Computed values

With r2SCAN, we obtain for an O vacancy holding two H in amorphous In-Ga-Zn oxide (In:Ga:Zn = 1:3:6) (remark: a learned potential made the glass; not checked against measurements; the RPA puts such levels lower in energy) a site-to-site standard deviation of the +2/0 thermodynamic transition level of 0.16 eV and a σ of ε(+2/0) over sites, after any downhill hop at each charge of 0.12 eV.